DFT results

Mo substituting for Al at the Σ5 (310)[001] symmetric tilt grain boundary in θ-CuAl2, most stable site, one solute atom per 0.91 nm² | DFT (r2SCAN) | distance from the Mo solute to the nearest Al atom: 2.60 Å | distance from the Mo solute to the nearest Cu atom: 2.73 Å | local magnetic moment of the Mo solute from Hirshfeld analysis: 0.00 Bohr magnetons | V$_{Vor}$(Mo solute): 15.3 Å^3